DFT results

Formula, Symmetry, Case, Functional, Result
B2F4H4Na2, P1, "gap: G0W0, wavelength: 157, thickness: 500", r2SCAN with independent particles and G0W0's gap, polarization anisotropy of the absorption onset 0.54 eV; optical absorption coefficient α at 157 nm 0.00 per μm; independent-particle electronic dielectric constant 1.87; V-number 106.6
orthorhombic GeS, Pnma, -, r2SCAN+D4 with independent particles and HSE06's gap, polarization anisotropy of the absorption onset 0.61 eV
Cl3S4ScTi2, P-3, -, r2SCAN+D4 with independent particles and HSE06's gap, polarization anisotropy of the absorption onset 1.31 eV
Cu6I6S10W5, P1, "gap: HSE06, wavelength: 589, thickness: 500", r2SCAN+rVV10 with independent particles and HSE06's gap, polarization anisotropy of the absorption onset 0.14 eV; optical absorption coefficient α at 589 nm 0.02 per μm; theoretical maximum solar cell efficiency for a film 500 nm thick 8.9 %; independent-particle electronic dielectric constant 7.53
P4S5, P21/m, "gap: HSE06, wavelength: 589, thickness: 500", r2SCAN with independent particles and HSE06's gap, polarization anisotropy of the absorption onset 0.05 eV; optical absorption coefficient α at 589 nm 0.00 per μm; theoretical maximum solar cell efficiency for a film 500 nm thick 2.0 %; independent-particle electronic dielectric constant 5.45; V-number 13.6
CaLa2GeCl4, R-3m, -, "an independent-particle absorption spectrum (r2SCAN+rVV10, shifted to G0W0's gap)", polarization anisotropy of the absorption onset 0.50 eV; theoretical maximum solar cell efficiency for a film 500 nm thick 20.2 %; optical absorption coefficient α at 1064 nm 15.51 per μm; birefringence at a wavelength of 1064 nm 0.095; n(1064 nm) 2.53; calculated absorption onset offset E_onset − Eg 0.17 eV
delafossite copper gallium oxide, -, "gap: HSE06, wavelength: 290, thickness: 500", r2SCAN+rVV10 with independent particles and HSE06's gap, polarization anisotropy of the absorption onset 0.05 eV; optical absorption coefficient α at 290 nm 0.32 per μm; theoretical maximum solar cell efficiency for a film 500 nm thick 0.0 %; independent-particle electronic dielectric constant 4.59
BaCuInSe3, Cmcm, "gap: HSE06, wavelength: 589, thickness: 500", r2SCAN with independent particles and HSE06's gap, polarization anisotropy of the absorption onset 0.13 eV; optical absorption coefficient α at 589 nm 14.65 per μm; theoretical maximum solar cell efficiency for a film 500 nm thick 24.9 %; independent-particle electronic dielectric constant 8.70
behoite (beryllium hydroxide), -, "gap: G0W0, wavelength: 157, thickness: 500", r2SCAN+rVV10 with independent particles and G0W0's gap, polarization anisotropy of the absorption onset 0.54 eV; optical absorption coefficient α at 157 nm 0.00 per μm; independent-particle electronic dielectric constant 2.19; V-number 122.4
AsNa, P21/c, "gap: G0W0, wavelength: 589, thickness: 100", r2SCAN with independent particles and G0W0's gap, polarization anisotropy of the absorption onset 0.31 eV; optical absorption coefficient α at 589 nm 11.80 per μm; theoretical maximum solar cell efficiency for a film 100 nm thick 22.6 %; independent-particle electronic dielectric constant 8.25
Na7SbS6, R3, "gap: HSE06, wavelength: 480, thickness: 500", r2SCAN with independent particles and HSE06's gap, polarization anisotropy of the absorption onset 0.27 eV; optical absorption coefficient α at 480 nm 1.31 per μm; theoretical maximum solar cell efficiency for a film 500 nm thick 17.0 %; independent-particle electronic dielectric constant 3.81
F6Hg3Si, C2/m, -, r2SCAN with independent particles and HSE06's gap, polarization anisotropy of the absorption onset 0.46 eV
AsBaK, F-43m, "gap: HSE06, wavelength: 589, thickness: 500", r2SCAN+rVV10 with independent particles and HSE06's gap, polarization anisotropy of the absorption onset 0.00 eV; optical absorption coefficient α at 589 nm 1.84 per μm; theoretical maximum solar cell efficiency for a film 500 nm thick 16.3 %; independent-particle electronic dielectric constant 5.85
Ga3InSe6, P1, "gap: HSE06, wavelength: 1550, thickness: 500", r2SCAN with independent particles and HSE06's gap, polarization anisotropy of the absorption onset 0.61 eV; optical absorption coefficient α at 1550 nm 0.00 per μm; theoretical maximum solar cell efficiency for a film 500 nm thick 20.0 %; independent-particle electronic dielectric constant 6.81
Al2Cl6S6Ti3, P-31m, -, r2SCAN+D4 with independent particles and HSE06's gap, polarization anisotropy of the absorption onset 0.87 eV
Cl4OU, I4/m, -, r2SCAN+D4 with independent particles and HSE06's gap, polarization anisotropy of the absorption onset 0.23 eV
BaO15Sn4Ta4, Cm, "gap: G0W0, wavelength: 285, thickness: 500", r2SCAN with independent particles and G0W0's gap, polarization anisotropy of the absorption onset 0.08 eV; optical absorption coefficient α at 285 nm 5.92 per μm; independent-particle electronic dielectric constant 4.61; V-number 21.8
Al3AsS2Se, Pm, "gap: HSE06, wavelength: 589, thickness: 500", r2SCAN with independent particles and HSE06's gap, polarization anisotropy of the absorption onset 0.23 eV; optical absorption coefficient α at 589 nm 0.08 per μm; theoretical maximum solar cell efficiency for a film 500 nm thick 3.1 %; independent-particle electronic dielectric constant 5.65
CaCdIP, P63mc, "gap: HSE06, wavelength: 589, thickness: 500", r2SCAN with independent particles and HSE06's gap, polarization anisotropy of the absorption onset 0.51 eV; optical absorption coefficient α at 589 nm 0.00 per μm; theoretical maximum solar cell efficiency for a film 500 nm thick 16.2 %; independent-particle electronic dielectric constant 6.34
Ca3H2Sn, Cmcm, -, "an independent-particle absorption spectrum (r2SCAN, shifted to G0W0's gap)", polarization anisotropy of the absorption onset 0.11 eV; theoretical maximum solar cell efficiency for a film 500 nm thick 15.4 %; optical absorption coefficient α at 1064 nm 0.01 per μm; birefringence at a wavelength of 1064 nm 0.307; n(1064 nm) 3.52; calculated absorption onset offset E_onset − Eg 0.66 eV
LiOZn, R-3m, -, r2SCAN with independent particles and HSE06's gap, polarization anisotropy of the absorption onset 0.01 eV
Al4N10Zn3Zr3, R3m, "gap: HSE06, wavelength: 589, thickness: 500", r2SCAN with independent particles and HSE06's gap, polarization anisotropy of the absorption onset 0.01 eV; optical absorption coefficient α at 589 nm 0.00 per μm; theoretical maximum solar cell efficiency for a film 500 nm thick 0.9 %; independent-particle electronic dielectric constant 5.99
dreyerite (bismuth vanadate), -, -, "an independent-particle absorption spectrum (r2SCAN, shifted to HSE06's gap)", polarization anisotropy of the absorption onset 0.12 eV; optical absorption coefficient α at 589 nm 0.00 per μm; birefringence at a wavelength of 589 nm 0.289; calculated absorption onset offset E_onset − Eg 0.00 eV
rhombohedral cesium germanium bromide, R3m, "gap: G0W0, wavelength: 1550, thickness: 500", r2SCAN+rVV10 with independent particles and G0W0's gap, polarization anisotropy of the absorption onset 0.13 eV; optical absorption coefficient α at 1550 nm 0.00 per μm; theoretical maximum solar cell efficiency for a film 500 nm thick 16.6 %; independent-particle electronic dielectric constant 4.64